With r2SCAN+rVV10, we obtain for CoSi(100) grown on Ru(0001), coincidence cell 3 a work of separation of 4.25 J/m², a shortest distance across of 2.28 Å and a contact potential of -0.588 eV.

Calculations on CdTe(110) grown on Ag2BaSnS4(001) with r2SCAN+rVV10 yield a work of separation of 0.319 J/m², a shortest distance across of 2.70 Å and an interface dipole of -0.0219 eV.

Calculations on F-43m BeS(110) on C2/c BiVO4(110) with r2SCAN+rVV10 yield a work of separation of 0.625 J/m², a shortest distance across of 1.59 Å and an interface dipole of 1.15 eV.

Calculations on PaAs(100) grown on fcc Co(100) with r2SCAN+rVV10 yield a work of separation of 2.97 J/m², a shortest distance across of 2.29 Å and a contact potential of -1.01 eV.